Task: estimate the SCAN result for TaNbN2 (Imm2) (+3% uniaxial strain along [001]) (remark: doubtful).
Answer: density of states within about 0.2 eV of the Fermi level 0.046 states/eV per atom

Q: What does DFT (r2SCAN) give for CMoNNb (R3m, No. 160) (biaxial ε∥ = -2%, (0001) plane)?
A: The density of states within about 0.2 eV of the Fermi level is 0.339 states/eV per atom and the mean Fermi velocity is 5.778 10⁵ m/s.

Task: estimate the DFT (r2SCAN) result for V3C2F (P-4m2) (on the lattice of Ti3C2F).
Answer: density of states within about 0.2 eV of the Fermi level 0.728 states/eV per atom, spin polarisation near the Fermi level 23.76 % and largest spin moment on one atom 1.515 μB

Q: What does AM05 give for HfTi2NbN4 (P2/m)?
A: The density of states within about 0.2 eV of the Fermi level is 0.408 states/eV per atom.

Q: What does PBE+U give for GdRh5 (P6/mmm, No. 191) (using the GdCo5 cell parameters)?
A: The density of states within about 0.2 eV of the Fermi level is 0.864 states/eV per atom and the spin polarisation near the Fermi level is 1.66 %.

Q: What does DFT (PBEsol) give for TiMo (Cmmm) (+3.38% shear strain between [100] and [010])?
A: The density of states within about 0.2 eV of the Fermi level is 1.140 states/eV per atom, the mean Fermi velocity is 4.612 10⁵ m/s, the energy relative to the unstrained cell is 2.798 meV/atom and the shear stress is 1.752 GPa.

Task: estimate the WC result for CoRu (R-3m, No. 166) ([11-20], [1-100] shear strain component = +3.6%) (remark: not the ground state).
Answer: density of states within about 0.2 eV of the Fermi level 1.383 states/eV per atom, mean Fermi velocity 4.040 10⁵ m/s, spin polarisation near the Fermi level -5.38 % and largest spin moment on one atom 0.871 μB

Task: estimate the LAK result for Ge2Pb3Si (P3m1, No. 156).
Answer: density of states within about 0.2 eV of the Fermi level 0.130 states/eV per atom

Task: estimate the r²SCAN+rVV10 result for IrO4W (P-6m2, No. 187).
Answer: density of states within about 0.2 eV of the Fermi level 0.942 states/eV per atom

Q: What does DFT-LDA give for CMoNTi (P3m1, No. 156)?
A: The density of states within about 0.2 eV of the Fermi level is 0.372 states/eV per atom.

Task: estimate the revPBE result for a sheet of Ga2Se2Te (on the lattice of Sb2Se2Te) (remark: doubtful).
Answer: density of states within about 0.2 eV of the Fermi level 0.451 states/eV per atom

Q: What does DFT-LDA give for a 2D slab of hafnium ditelluride?
A: The density of states within about 0.2 eV of the Fermi level is 0.311 states/eV per atom.

Q: What does r²SCAN+rVV10 give for B2 ruthenium aluminide (Pm-3m, No. 221)?
A: The density of states within about 0.2 eV of the Fermi level is 0.753 states/eV per atom and the mean Fermi velocity is 5.845 10⁵ m/s.

Q: What does DFT-LDA give for Co3GeSi2Zr3 (P-6, No. 174)?
A: The density of states within about 0.2 eV of the Fermi level is 0.724 states/eV per atom.

Task: estimate the DFT-LDA result for a 2D slab of FeNiO4.
Answer: density of states within about 0.2 eV of the Fermi level 0.375 states/eV per atom, spin polarisation near the Fermi level -99.92 % and largest spin moment on one atom 1.797 μB

Task: estimate the DFT (PBEsol) result for Cd2SSe (R-3m, No. 166) (remark: doubtful).
Answer: density of states within about 0.2 eV of the Fermi level 0.124 states/eV per atom

Q: What does DFT (PBEsol) give for AsCu3P (P-6m2, No. 187) (under 8 GPa)?
A: The density of states within about 0.2 eV of the Fermi level is 0.705 states/eV per atom.

Task: estimate the GFN1-xTB (tight binding) result for a 2D slab of MoNb2ReS7Se (biaxial strain ε∥ = -1.5%).
Answer: density of states within about 0.2 eV of the Fermi level 0.455 states/eV per atom, energy relative to the unstrained cell 3.624 meV/atom and mean in-plane stress, positive in tension -1.365 N/m

Q: What does DFT (PBEsol) give for BiCa6N2Si (Fm-3m, No. 225)?
A: The density of states within about 0.2 eV of the Fermi level is 0.508 states/eV per atom, the shear modulus (Hill average) is 46.38 GPa, the Young's modulus (Hill average) is 110.9 GPa, the elastic constant C11 is 122.2 GPa, the elastic constant C12 is 29.93 GPa and the elastic constant C44 is 46.53 GPa.

Q: What does DFT-LDA give for In2LiPt (Fm-3m, No. 225)?
A: The density of states within about 0.2 eV of the Fermi level is 0.255 states/eV per atom and the mean Fermi velocity is 10.72 10⁵ m/s.

Q: What does DFT (r2SCAN) give for Co3Mn3Pt2 (P4mm, No. 99) (ε_biax = +2% in the (001) plane, all other strains zero) (remark: not the ground state)?
A: The density of states within about 0.2 eV of the Fermi level is 0.565 states/eV per atom, the spin polarisation near the Fermi level is -41.62 %, the largest spin moment on one atom is 3.942 μB and the mean in-plane stress, positive in tension is 6.249 GPa.

Task: estimate the DFT-LDA result for CrMnP2S6 (C2, No. 5) (ε_biax = +1.5% in the (001) plane, all other strains zero) (remark: doubtful: the average over energy may be far from the value at the Fermi level itself, and can even change the other way).
Answer: density of states within about 0.2 eV of the Fermi level 0.232 states/eV per atom and spin polarisation near the Fermi level -82.32 %

Q: What does DFT (r2SCAN) give for O5TiW (Amm2, No. 38) (biaxial ε∥ = -3.6%, (001) plane)?
A: The density of states within about 0.2 eV of the Fermi level is 0.078 states/eV per atom.

Q: What does LDA+SOC give for NbScSe2Te2 (P-6m2, No. 187)?
A: The density of states within about 0.2 eV of the Fermi level is 1.010 states/eV per atom.

Q: What does DFT (PBEsol) give for CoNiSi4 (R-3m, No. 166) (ε_biax = +2% in the (0001) plane, all other strains zero)?
A: The density of states within about 0.2 eV of the Fermi level is 0.198 states/eV per atom, the energy relative to the unstrained cell is 13.04 meV/atom and the mean in-plane stress, positive in tension is 7.871 GPa.

Task: estimate the BLYP result for BiO6Pb2Ta (P4/mmm, No. 123).
Answer: density of states within about 0.2 eV of the Fermi level 0.128 states/eV per atom

Task: estimate the rev-vdW-DF2 result for C2HfSiTa2 (P3m1, No. 156) ([0001], [1-100] shear strain component = +4.5%).
Answer: density of states within about 0.2 eV of the Fermi level 0.405 states/eV per atom

Task: estimate the DFT (PBE) result for MnPb2Sr (I4/mmm, No. 139) (using the SrMnSn2 cell parameters).
Answer: density of states within about 0.2 eV of the Fermi level 0.807 states/eV per atom, spin polarisation near the Fermi level -20.40 % and largest spin moment on one atom 3.619 μB

Q: What does DFT (PBEsol) give for YBaCuRuO5 (P4mm) (+0.8% biaxial strain in the (001) plane)?
A: The density of states within about 0.2 eV of the Fermi level is 0.430 states/eV per atom, the spin polarisation near the Fermi level is 0.27 %, the energy relative to the unstrained cell is 2.019 meV/atom and the mean in-plane stress, positive in tension is 3.346 GPa.

Q: What does DFT-LDA give for Al5RuW2 (P4/mmm, No. 123) ([100], [001] shear strain component = +1.12%)?
A: The density of states within about 0.2 eV of the Fermi level is 0.547 states/eV per atom and the shear stress is 1.165 GPa.

Task: estimate the rev-vdW-DF2 result for C3Ge2Si5 (Cm, No. 8).
Answer: density of states within about 0.2 eV of the Fermi level 0.175 states/eV per atom

Task: estimate the WC+SOC result for gold.
Answer: density of states within about 0.2 eV of the Fermi level 0.313 states/eV per atom and mean Fermi velocity 12.54 10⁵ m/s